Zr4GaSi (space group I422), neutral Zr vacancy, 24-atom cell by DFT-LDA -> DOS near E_F (about ±0.4 eV) 0.981 states/eV per atom
Hf2S3Se (space group P-3m1), sheet, 2 layers by r2SCAN+rVV10 -> IP 6.40 eV
Ni₂SnY₂, (100) film, thickness ≈ 7 Å, indices referred to the ordered cell, Cu substituted for the outermost Ni by DFT (PBEsol) -> mean NN distance 2.626 Å, z_max − z_min of the atomic positions 5.960 Å, nearest-neighbour distance from a substitution site to the rest of the slab 2.458 Å
CdHgTe₂ (space group Pmn2₁) by r2SCAN meta-GGA -> formation energy -0.35 eV per atom
Ag₄Au₄Pt (space group I4/mmm) by PET-OMat-S (machine-learned potential) -> average volume per atom 17.5 Å³/atom
CoNi (space group R3̄m), (101̄1) facet, thickness t = 8.5 Å by vdW-DF-C09 -> workfunction 4.71 eV
HfCu2In, (110) film, about 9 Å thick, with Au for the outermost Cu by rev-vdW-DF2 -> DOS near E_F (about ±0.2 eV) 0.603 states/eV per atom
LaPo₄Y₃ (space group Pm3̄m), Se substituting for Po (SePo) (next to 2 La and 4 Y), 1/16 substitution by r2SCAN meta-GGA -> lattice parameter a 6.402 Å, average nearest-neighbor distance at the 6-coordinate dopant site 2.844 Å, relative variation of the volume per atom -1.082 %